Calculated properties

r²SCAN+U predicts that CsCrVF6 (Imma) has a density ρ of 4.09 g/cm^3 and a total density of states (TDOS) at E_F of 0.132 per eV per atom. r²SCAN+rVV10 gives tetragonal NiSb2O6 (P42/mnm, #136) a magnetization M of 0.22 Bohr magnetons per atom. HSE06 gives alpha-RbAlF4 (P4/mbm, #127) a calculated band gap of 9.36 eV. r²SCAN+rVV10 predicts that tetragonal CdAs2 (I4122, #98) has a negative of the reaction energy for O2 uptake of 4.68 eV per molecule and an O2 uptake by weight in the first reaction step of 12.2 %.